Crystal & Symmetry & System & Functional & Result \\
\hline
Rb3ClBr2 & P-3m1 & on the lattice of Cs3ClBr2 & hybrid DFT (HSE06) & mean distance to the nearest neighbour 3.608 Å; mean distance from the Rb site to its 6 nearest neighbours 3.624 Å \\
RbK2TlBr4 & P2/m & on the lattice of RbK2TlCl4 & DFT (r2SCAN) & mean distance to the nearest neighbour 3.172 Å; mean distance from the Br site to its 6 nearest neighbours 3.204 Å \\
GaLaZn & C2/m & at the lattice parameters of LaGaAl & DFT (r2SCAN) & mean distance to the nearest neighbour 2.776 Å; mean distance from the Zn site to its 4 nearest neighbours 2.609 Å \\
monoclinic Ag2CO3 & - & strained +2.25% in shear between [001] and [010] & DFT (r2SCAN) & mean distance to the nearest neighbour 1.597 Å; shortest distance from C to its first shell of neighbours 1.282 Å; longest distance from C to its first shell of neighbours 1.296 Å \\
rock-salt PbS & - & +3% axial strain along [110] at fixed cross-section & r2SCAN+rVV10 & mean distance to the nearest neighbour 2.971 Å; shortest distance from S to its first shell of neighbours 2.971 Å; longest distance from S to its first shell of neighbours 3.015 Å \\
Al3Ir2Sc & P6/mmm & at the lattice parameters of YIr2Al3 & DFT (r2SCAN) & mean distance to the nearest neighbour 2.652 Å; mean distance from the Sc site to its 18 nearest neighbours 3.288 Å \\
Ga4AsSb3 & Amm2 & on the lattice of In4AsSb3 & DFT (r2SCAN) & mean distance to the nearest neighbour 2.735 Å; mean distance from the Ga site to its 4 nearest neighbours 2.793 Å \\
Cs2HgI & Cmcm & at the lattice parameters of Cs2HgBr & DFT (r2SCAN) & mean distance to the nearest neighbour 3.562 Å; mean distance from the I site to its 6 nearest neighbours 3.761 Å \\
TaTiW2 & Imm2 & at the lattice parameters of TaW2Mo & DFT (r2SCAN) & mean distance to the nearest neighbour 2.710 Å; mean distance from the Ti site to its 8 nearest neighbours 2.794 Å \\
MoNbSi2 & Imm2 & at the lattice parameters of NbMoAs2 & DFT (r2SCAN) & mean distance to the nearest neighbour 2.552 Å; mean distance from the Si site to its 6 nearest neighbours 2.591 Å \\
Cd3HgS2Se2 & R3m & strained +2.25% in shear between [0001] and [11-20] & hybrid DFT (HSE06) & mean distance to the nearest neighbour 2.581 Å; shortest distance from Cd to its first shell of neighbours 2.550 Å; longest distance from Cd to its first shell of neighbours 2.665 Å \\
AgMgSn2Sr & I-4m2 & +3% axial strain along [001] at fixed cross-section & DFT (r2SCAN) & mean distance to the nearest neighbour 3.029 Å; shortest distance from Sr to its first shell of neighbours 3.586 Å; longest distance from Sr to its first shell of neighbours 3.928 Å \\
Nb3Sn2V & Amm2 & at the lattice parameters of HfNb3Sn2 & DFT (r2SCAN) & mean distance to the nearest neighbour 2.898 Å; mean distance from the V site to its 14 nearest neighbours 3.150 Å \\
ClO2Rb & Cmcm & at the lattice parameters of CsO2Cl & DFT (r2SCAN) & mean distance to the nearest neighbour 1.966 Å; mean distance from the Rb site to its 8 nearest neighbours 3.212 Å \\
Pt3Se4Te2 & P3m1 & +1.6% axial strain along [11-20] at fixed cross-section & r2SCAN+D3(BJ) & mean distance to the nearest neighbour 2.574 Å; shortest distance from Se to its first shell of neighbours 2.540 Å; longest distance from Se to its first shell of neighbours 2.583 Å \\
Cu3Pd & Cmcm & at the lattice parameters of PdZn3 & DFT (r2SCAN) & mean distance to the nearest neighbour 2.659 Å; mean distance from the Cu site to its 12 nearest neighbours 2.702 Å \\
2H-WSe2 & P63/mmc & +4.5% shear strain between [1-100] and [11-20] & HSE06+D3 & mean distance to the nearest neighbour 2.497 Å; shortest distance from W to its first shell of neighbours 2.497 Å; longest distance from W to its first shell of neighbours 2.532 Å \\
C3Si2Ti & I-4m2 & +1.5% axial strain along [001] at fixed cross-section & DFT (r2SCAN) & mean distance to the nearest neighbour 1.927 Å; shortest distance from Ti to its first shell of neighbours 2.034 Å; longest distance from Ti to its first shell of neighbours 2.034 Å \\
HNTi & F-43m & at the lattice parameters of ZrNH & hybrid DFT (HSE06) & mean distance to the nearest neighbour 2.159 Å; mean distance from the Ti site to its 8 nearest neighbours 2.159 Å \\
BrCsO6Pd & P312 & at the lattice parameters of CsPdO6I & hybrid DFT (HSE06) & mean distance to the nearest neighbour 1.968 Å; mean distance from the Br site to its 6 nearest neighbours 1.799 Å \\
C40 MoSi2 & - & +2.4% (10-10) biaxial strain, out-of-plane dimension fixed & DFT (r2SCAN) & mean distance to the nearest neighbour 2.605 Å; shortest distance from Si to its first shell of neighbours 2.595 Å; longest distance from Si to its first shell of neighbours 2.717 Å \\
CoIrMgZr & F-43m & +3% (110) biaxial strain, out-of-plane dimension fixed & DFT (r2SCAN) & mean distance to the nearest neighbour 2.744 Å; shortest distance from Zr to its first shell of neighbours 2.742 Å; longest distance from Zr to its first shell of neighbours 2.804 Å \\
ordered GaTe0.5Se0.5 & R-3m & strained +4.5% in shear between [11-20] and [1-100] & DFT (PBEsol) & mean distance to the nearest neighbour 2.742 Å; shortest distance from Ga to its first shell of neighbours 2.708 Å; longest distance from Ga to its first shell of neighbours 2.897 Å \\
Au2BLaZn2 & P4/mmm & at the lattice parameters of LaRh2Zn2B & DFT (r2SCAN) & mean distance to the nearest neighbour 2.321 Å; mean distance from the Au site to its 2 nearest neighbours 2.066 Å \\